Calculated properties

* bare Pt(111) as against amorphous SiO₂ with 4.1 × 10¹⁴ OH/cm², initial uptake of (1,3-cyclohexadiene)(p-cymene)ruthenium with no inhibitor, precursor supplied at 10 Pa: transition-state theory on rev-vdW-DF2//r²SCAN+rVV10 (no better than guessing on published processes) (remark: this method missed its lab check on sticking probabilities; first steps on ideal surfaces, not a film's selectivity; one patch of a glass that a learned potential made; the limits are for a further step that takes 1 s or no time; the slab has a lower form; this approach missed its lab check on selectivity; uptake on Pt(111) may be too high; uptake on SiO2 may be too low) lower estimate of log10 of the relative uptake rate, Pt(111) vs. SiO₂, at T = 150 °C 3.1, lower estimate of log10 of the relative uptake rate, Pt(111) vs. SiO₂, at T = 250 °C 3.9, lower estimate of log10 of the relative uptake rate, Pt(111) vs. SiO₂, at T = 350 °C 4.4, upper bound of log_10(r_Pt(111)/r_SiO₂), r = uptake rate, at 150 °C 9.8, upper bound of log_10(r_Pt(111)/r_SiO₂), r = uptake rate, at 250 °C 11.8, upper bound of log_10(r_Pt(111)/r_SiO₂), r = uptake rate, at 350 °C 12.4